DFT results

crystal, symmetry, case, functional, remark, result, observed
NiIn2O4 (nickel indium oxide), Imma, -, r²SCAN+U, -, calculated density 6.71 g/cm^3; energy relative to the most stable decomposition products 47 meV/atom, -
Cu2HfO5 (copper hafnium oxide), P1, -, DFT (r2SCAN), -, formation energy from the elements -1.74 eV atom⁻¹, -
Mg3Cd2O5 (magnesium cadmium oxide), R-3m, -, DFT (r2SCAN), -, formation energy from the elements -2.23 eV atom⁻¹, -
YBiCo2Se5 (yttrium bismuth cobalt selenide), P2_1/m, -, r²SCAN+rVV10, -, highest magnetic moment on any atom 1.92 μB; magnetisation μ0M 0.00 T; spin polarization ratio at the Fermi energy (absolute value) 0.00 %, -
LiAl(SO3)2·10H2O, P1, -, r²SCAN+rVV10, -, cell volume per atom 7.8 A^3/atom, -
Ti2Al2C3O, P-3m1, (01-13) surface, DFT (r2SCAN), -, WF 4.65 eV, -
Fe7Mo3O18, P42/mcm, -, r²SCAN+U, -, calculated bandgap energy 0.17 eV, -
Ca2MgS3 (calcium magnesium sulfide), Pnma, (201) surface plane, DFT (r2SCAN), -, surface formation energy 0.66 J m-2, -
PtSnS2 (platinum tin sulfide), C2/c, -, r²SCAN+rVV10, -, formation energy from the elements -0.50 eV atom⁻¹, -
Mo3O5 (molybdenum oxide), P-1, -, hybrid DFT (HSE06), -, magnetization M 0.00 μB/atom, -
Li4BaTe3 (lithium barium telluride), R-3m, -, r²SCAN+rVV10, -, magnetization M 0.00 μB/atom, -
intermetallic FeRhAl2, P4/mmm, -, the RPA on formation and cohesion (on r²SCAN's orbitals), -, E_f (RPA) -0.64 eV atom⁻¹; cohesive energy in the random-phase approximation 4.72 eV atom⁻¹, -
ditungsten trinitride, P6_3/mcm, -, DFT (r2SCAN), -, magnetization M 0.00 μB/atom, -
intermetallic La3Co4Ni11, Cmmm, -, DFT (r2SCAN), -, magnetization M 0.58 μB/atom, -
Ta3Si (tantalum silicide), I-4, -, DFT (r2SCAN), -, formation energy from the elements -0.46 eV atom⁻¹, Ta3Si (P42/n): formation enthalpy = -37 kcal/mol (298 K)
HoCdMnScO6, P21/c, -, r²SCAN+U, 4f levels left out, calculated smallest valence-to-conduction band separation at the same k-point 2.83 eV, -
intermetallic Mn3Al5 (114), I4/mmm, -, DFT (r2SCAN), -, surface formation energy 1.32 J m-2, -
MnS, Ibam, (110) surface, DFT (r2SCAN), -, surface formation energy 0.51 J m-2, -
CoSn2, I4/mcm, "double counting: fixed, bands: pbesol, kelvin: 600", "PBEsol+DMFT at 600 K with a fixed double counting, paramagnetic", -, DMFT gap in the paramagnetic phase 0.0 eV; DMFT quasiparticle mass enhancement m*/mb 1.38; DMFT Sommerfeld coefficient per mole of formula units 5.1 mJ/(mol K²); largest screened local moment along one axis from paramagnetic DMFT 0.18 μB; largest unscreened (instantaneous) local moment along one axis within DMFT 1.40 μB, -
SnSi6 (tin silicide), P-1, -, DFT (r2SCAN), -, calculated density 3.11 g/cm^3; energy relative to the most stable decomposition products 59 meV/atom; cohesive energy per atom 4.41 eV atom⁻¹, -
CuV2S4 (copper vanadium sulfide), Fd-3m, (310) surface plane, r²SCAN+rVV10, -, WF 5.50 eV, -
ReSi18N30H11, P1, -, DFT (r2SCAN), -, formation energy from the elements -0.94 eV atom⁻¹, -
Y2PtO5, P3m1, -, DFT (r2SCAN), -, cell volume per atom 12.9 A^3/atom, -
Ti13Mn5Cu6O4 (titanium manganese copper oxide), C2/m, -, DFT (r2SCAN), -, formation energy from the elements -0.93 eV atom⁻¹, -